Calculations on La3Si2N3O4 in I-4m2, tetragonal with SevenNet-0 (machine-learned potential) yield an E_form of -2.2 eV per atom.

Calculations on PbGeO2 in Cm (on the lattice of SnGeO2) with rev-vdW-DF2 (remark: doubtful) yield a hole effective mass (harmonic mean over directions) of 2.056 m_0.

Calculations on SiGe in P-6m2 with DFT-r2SCAN yield an atomic volume of 21 A^3/atom.

With DFT-PBEsol, we obtain for NbW2 in I4/mmm, tetragonal (+1.6% biaxial strain in the (001) plane) a density of states N(E) averaged over approximately E_F ± 0.2 eV of 0.425 states/eV per atom.

Calculations on InGaAlN3 in Cm, monoclinic with DFT-PBEsol (remark: without LO-TO splitting) yield a maximum zone-center phonon frequency (no LO-TO splitting) of 692 cm-1.

Calculations on Y3PbC in Pm-3m (on the lattice of La3PbC) with DFT-PBE yield a density of states N(E) averaged over approximately E_F ± 0.2 eV of 0.596 states/eV per atom, a G_Hill of 33.01 GPa, a Young's modulus E in the Hill approximation of 72.66 GPa, a second-order elastic constant C11 of 71.83 GPa, a second-order elastic constant C12 of 9.56 GPa and a second-order elastic constant C44 of 34.32 GPa.

With PBE0, we obtain for Sr2ZrSnO6 in Amm2, orthorhombic a theoretical minimum direct band gap of 5.521 eV.

With DFT-PBE, we obtain for Mo4FeSe8 in F-43m, cubic a magnetization M of 0.3 μB per atom.

Calculations on PdWTe4 in P-3m1 with DFT-r2SCAN yield a density of states N(E) averaged over approximately E_F ± 0.2 eV of 0.509 states/eV per atom.

With optB88-vdW, we obtain for Sc3GaAl2N6 in P3m1, trigonal (remark: doubtful: it includes the strain energy of another functional's geometry) an E_form of -1.5 eV per atom.

With DFT-PBE, we obtain for BAlP2 in P3m1, trigonal an electron effective mass m* of 0.29 m_0.

Calculations on a sheet of ordered WTe1.5S0.5 with DFT-PBEsol (remark: doubtful) yield an ionization potential of 5.1 eV.

With PBE+D3(BJ), we obtain for In3SbS2Se4 in Cm, monoclinic (+0.5% uniaxial strain along [100]) a hole effective mass (harmonic mean over directions) of 0.557 m_0, a total energy per atom referenced to zero strain of 0.096 meV per atom and a uniaxial stress (+ tensile, − compressive) of 0.266 GPa.

With SevenNet-0 (machine-learned potential), we obtain for rock-salt VH in Fm-3m (remark: doubtful: the cell is unstable against strain in DFT) a second-order elastic constant C11 of 162.0 GPa, a second-order elastic constant C12 of 203.2 GPa and a second-order elastic constant C44 of 81.92 GPa.

With DFT-PBEsol, we obtain for CuCo2O2S2 in Imma, orthorhombic (-0.5% uniaxial strain along [001]) a lattice parameter along the a axis of 5.881 Å, a length of lattice vector b of 6.515 Å, a cell length c of 8.408 Å, a theoretical density of 5.723 g/cm^3, an average nearest-neighbour interatomic distance of 2.020 Å and a minimum first-shell coordination distance d_min of Cu of 2.081 Å.

Calculations on MgZnSiO4 in Imma, orthorhombic (+2.4% uniaxial strain along [010]) with DFT-PBEsol yield a theoretical minimum direct band gap of 2.923 eV.